Simulation summary

Calculations on N4Pr6Zn [Cmcm, No. 63] with DFT-r2SCAN yield a bulk modulus of 88 GPa.